Task: estimate the PBEsol on HSE06 geometries result for a nearest-neighbor Ta_Hf–La_Hf pair in polar orthorhombic hafnium oxide [No. 29] (charge +1, spin 1/2, about C1 symmetry, nucleus: Hf with 7 O at 2.00 to 2.32 Å, 2.08 Å from the atom with the most spin) (remark: a lower, rearranged state exists; the electron may be partly the host's own; the isotropic part lacks core polarization).
Answer: isotropic hyperfine coupling constant of ¹⁷⁷Hf -15.6 MHz and ¹⁷⁷Hf anisotropic hyperfine parameter b (A∥ = a + 2b) -0.80 MHz